Simulation summary

We ran a search for other structures (r²SCAN, from learned potentials' guesses) on monoclinic La$_5$Tl$_2$ in C2/c and found that its height above the crystal of the lowest other structure that a search finds is -33 meV per atom.
We ran DFT-r2SCAN on NaLa2NS2 in P-3m1 and found that its shear modulus is 28 GPa and its Young's modulus is 73 GPa.